compound  system  theory  remark  lowest harmonic normal-mode frequency within the band [cm^-1]  highest harmonic frequency in the band [cm^-1]
alpha-cristobalite SiO2 (101) surface carrying 4.9 × 10¹⁴ single silanols/cm²  band of the bend of OH bonded to Si (mixed with the motion of the slab's own bonds; Si-O stretch of OH bonded to Si; the lower in wavenumber of 2 such; 2 modes per cell) at the reacting site after the step O-HfCl3* + HCOOH → O-HfCl2(O2CH)* + HCl (earlier: HfCl4 binds at O-H and loses Cl as HCl), computational cell 1.6 nm² in area  r²SCAN+rVV10  such values missed their lab check in r2SCAN+rVV10; the product may have lower forms; less sure, as it couples to atoms that were held  860  870
uncovered (0001) face of ruthenium  band of the rock of CH3 bonded to Ru and Si (the 3rd highest in wavenumber of 3 such; 2 modes per cell) at the reacting site before the step SiMe3* → SiMe2* + Me* (earlier: SiMe3(NMe2) dissociates at its bond to NMe2), computational cell 1.0 nm² in area  r²SCAN+rVV10  such values missed their lab check in r2SCAN+rVV10  686  709